Calculated properties

formula	symmetry	system	theory	result
Cs2NiGeCl6	Fm-3m	-	r²SCAN+rVV10	net moment 0.00 μB per atom
Bi2TlNi2Sb	P63/mmc	spin-restricted	r²SCAN	bulk modulus 56 GPa
PbIn3Sc4	Im-3m	-	r²SCAN	energy of formation -0.44 eV per atom
Y(OH)Se·H2O	Pma2	-	r²SCAN+rVV10	volume 11.7 Å³ per atom
LiCaAs	Pnma	-	GGA-PBE	volume 20.8 Å³ per atom
ReMn6Ir6	I4mm	-	r²SCAN	volume 13.8 Å³ per atom
pyrite-type RhTe2	-	-	r²SCAN	net moment 0.00 μB per atom
HgLa2O4	C2/m	-	HSE06	theoretical least direct gap 3.99 eV